With r²SCAN, we obtain for Al8Si in I4/mmm a plasma energy of 10.8 eV, a root mean square Fermi speed of 1.38 ×10⁶ m/s, a states of both spins at Fermi level of 0.37 per eV per atom, an electron phonon coupling lambda of 0.54, a transport electron phonon coupling of 0.48 and a phonon energy below which half of the transport coupling lies of 23 meV. With PBEsol + SOC, we obtain for HfAu3 intermetallic in Pmmn a plasma energy (a) of 4.3 eV, a plasma energy (b) of 5.3 eV and a plasma energy (c) of 3.4 eV. With r²SCAN, we obtain for La2RhSi3 in P6/mmm a plasma energy (a) of 2.6 eV and a plasma energy (c) of 2.8 eV. Calculations on L10 CoPt in P4/mmm with GGA-PBEsol yield a plasma energy (carriers by spin, majority) of 5.4 eV, a states at Fermi level (carriers by spin, majority) of 0.20 per eV per atom, an electron phonon coupling lambda (carriers by spin, majority) of 0.13, a transport electron phonon coupling (carriers by spin, majority) of 0.12, a plasma energy (carriers by spin, minority) of 4.6 eV and a states at Fermi level (carriers by spin, minority) of 0.73 per eV per atom. Calculations on ordered YAs0.8P0.2 in I4/m with r²SCAN yield a plasma energy of 1.7 eV, a root mean square Fermi speed of 0.61 ×10⁶ m/s, a coupling weighted logarithmic mean phonon energy of 21 meV, a coupling weighted root mean square phonon energy of 24 meV, a lambda times mean square phonon energy of 54 meV² and a phonon energy below which half of lambda lies of 23 meV. Calculations on barium platinum phosphide (BaPtP) in P2_13 with PBEsol + SOC yield a plasma energy of 1.6 eV, a root mean square Fermi speed of 0.24 ×10⁶ m/s, a states of both spins at Fermi level of 0.36 per eV per atom, an electron phonon coupling lambda of 0.36, a transport electron phonon coupling of 0.36 and a phonon energy below which half of the transport coupling lies of 13 meV. Calculations on Tm2AlSi2 in Immm with r²SCAN yield a plasma energy of 4.3 eV, a root mean square Fermi speed of 0.52 ×10⁶ m/s, a states of both spins at Fermi level of 0.51 per eV per atom, an electron phonon coupling lambda of 0.46, a transport electron phonon coupling of 0.46 and a phonon energy below which half of the transport coupling lies of 23 meV. With r²SCAN, we obtain for ThAu2Al2 intermetallic in P4/nmm a plasma energy of 4.6 eV, a root mean square Fermi speed of 0.68 ×10⁶ m/s, a states of both spins at Fermi level of 0.36 per eV per atom, an electron phonon coupling lambda of 0.33, a transport electron phonon coupling of 0.35 and a phonon energy below which half of the transport coupling lies of 9.7 meV. Calculations on Ni4Pd5 intermetallic in I4/mmm with GGA-PBEsol yield a plasma energy (carriers by spin, majority) of 4.7 eV, a states at Fermi level (carriers by spin, majority) of 0.23 per eV per atom, an electron phonon coupling lambda (carriers by spin, majority) of 0.12, a transport electron phonon coupling (carriers by spin, majority) of 0.10, a plasma energy (carriers by spin, minority) of 3.8 eV and a states at Fermi level (carriers by spin, minority) of 1.62 per eV per atom. With r²SCAN, we obtain for titanium indium nitride (Ti2In2N) in R-3m a plasma energy of 3.8 eV, a root mean square Fermi speed of 0.40 ×10⁶ m/s, a states of both spins at Fermi level of 0.56 per eV per atom, an electron phonon coupling lambda of 0.59, a transport electron phonon coupling of 0.48 and a phonon energy below which half of the transport coupling lies of 26 meV. With r²SCAN, we obtain for Sc2MgIr4Ga in P4/mmm a plasma energy of 5.4 eV, a root mean square Fermi speed of 0.73 ×10⁶ m/s, a states of both spins at Fermi level of 0.32 per eV per atom, an electron phonon coupling lambda of 0.15, a transport electron phonon coupling of 0.15 and a phonon energy below which half of the transport coupling lies of 14 meV. With r²SCAN, we obtain for SrLa2Ag3 intermetallic in P4/mmm a plasma energy of 4.3 eV, a root mean square Fermi speed of 0.51 ×10⁶ m/s, a states of both spins at Fermi level of 0.77 per eV per atom, an electron phonon coupling lambda of 0.59, a transport electron phonon coupling of 0.59 and a phonon energy below which half of the transport coupling lies of 6.7 meV.